compound & space group & system & functional & remark & result \\
\hline
O-deficient Sn-doped monoclinic HfO2 (P21/c), 3.12% of cations replaced by Sn and 3.12% of O sites vacant without charge compensation & - & stress-free, one quasi-random Hf31SnO62 cell & LDA & not checked against measurements & relative energy with respect to the ferroelectric Pca2_1 phase -52.9 meV per formula unit \\
H-transfer step from adsorbed BH3 to the Rh(211) surface, BH3* → BH2* + H* & - & - & rev-vdW-DF2 & not checked against measurements & reaction energy at infinite separation of the adsorbed species -0.42 eV \\
gaseous TiCpBr & - & name: bromo(cyclopentadienyl)titanium & B2GP-PLYP-D3(BJ)//ωB97X-D3(BJ) & not checked against measurements; a ground state's spin is unsure & EA_ad 0.58 eV; VDE (anion) 0.62 eV \\
Pca2_1 ZrO2 (101) slab in vacuum (8 cation layers) & - & polar axis c, with 3 H2O taken up on each face and 1 × (H⁺ taken off on the positive face and H⁺ added on the negative face) per 37 Å² cell & r2SCAN+rVV10 & not checked against measurements & mean bond length in cation plane 7 from the P+ surface 2.153 angstrom; mean bond length in cation plane 8 from the P+ surface 2.148 angstrom \\
amorphous In-Ga-Zn-O (In:Ga:Zn = 1:3:2) & - & In atom (bonded to 5 O; to 6 O without the defect; 2.42 Å from the defect) at an O vacancy (charge 0; the missing O was bonded to 1 In, 1 Ga and 1 Zn; nearest metals Ga at 1.4 Å, Zn at 1.6 Å, In at 2.4 Å, Ga at 3.1 Å and In at 3.4 Å) & LAK on r2SCAN geometries & such values missed their lab check, which had only other elements; a learned potential made the glass & C_Q (e²qQ/h) of ¹¹⁵In -248 MHz \\
gas-phase dissociative ionization e⁻ + LaCp → La⁺ + Cp + 2 e⁻ & - & - & B2GP-PLYP-D3(BJ)//ωB97X-D3(BJ) & not checked against measurements; a ground state's spin is unsure; an atom's spin-orbit lowering may be too small & minimum energy thermochemically required for the reaction at 0 K 9.88 eV \\
O3≡Si• dangling bond near the SiO2/Si0.75Ge0.25(001) interface, with the Si0.75Ge0.25 pseudomorphically strained to Si & - & 3.6 Å into the amorphous SiO2 from interface 2, total charge 0, reaction: Si-H + HCl → Si-Cl + H2 & r2SCAN & one path at one site in one model; not checked against measurements & barrier for the forward reaction 1.57 eV; reverse barrier 2.07 eV; reaction energy, ΔE -0.50 eV \\
YAu2 & I4/mmm, no. 139 & (001) top surface, current along [100], single crystal with fully diffuse surfaces & r2SCAN + a Boltzmann size-effect model & not checked against measurements; its bulk resistivity comes from a calculation that missed its lab check & 295 K resistivity of a 5 nm-thick film 23.9 μΩ cm; 295 K resistivity of a 10 nm-thick film 18.5 μΩ cm; 295 K resistivity of a 20 nm-thick film 15.4 μΩ cm \\
polar orthorhombic (Pca21) Hf0.5Zr0.5O2 with Ga on 3.12% of the cation sites and F on 1.56% of the anion sites & - & stress-free, one quasi-random Zr16Hf15GaO63F cell, uniform polarization reversal with oxygen crossing the cation planes, through Pbcm & r2SCAN+rVV10 & not checked against measurements & ferroelectric switching barrier 138.4 meV per formula unit; energy of the switched state relative to the initial state, with the dopant sites unchanged -0.7 meV per formula unit; spontaneous polarization Ps (half the switched charge along c) 68.7 μC cm⁻² \\
gaseous c-C4H3F5 & - & name: 1,1,2,2,3-pentafluorocyclobutane & binary-encounter-Bethe (BEB) theory on Hartree-Fock orbitals with an ωB97M-V threshold & not checked against measurements & electron-impact ionization rate constant (Maxwellian EEDF, Te = 2 eV) 3.8e-17 m³/s; electron-impact ionization rate constant (Maxwellian EEDF, Te = 3 eV) 5e-16 m³/s; electron-impact ionization rate constant (Maxwellian EEDF, Te = 5 eV) 5.3e-15 m³/s; electron-impact ionization rate constant (Maxwellian EEDF, Te = 10 eV) 4.3e-14 m³/s \\
gaseous GeCl2(PH3)⁻ & - & doublet, in loosely held pieces, anion of: dichloro(phosphine)germanium & ωB97X-D3(BJ) & - & shortest germanium–chlorine distance 2.311 angstrom; internuclear separation R(Ge–P) 3.602 angstrom \\
near-interface oxygen vacancy at SiO2/4H-SiC(11-20) & - & 0.0 Å into the amorphous SiO2 from interface 1, total charge 0, reaction: Si-Si + H2 → Si-H + H-Si & r2SCAN+rVV10 + transition-state theory with a kT/h prefactor & one path at one site in one model; may include a change elsewhere in the stack; the reactants have a lower arrangement; not checked against measurements & log10 of the forward rate constant (s⁻¹) from the ZPE-corrected barrier at 125 °C -10.0; log10 of the forward rate constant (s⁻¹) from the ZPE-corrected barrier at 400 °C -0.4 \\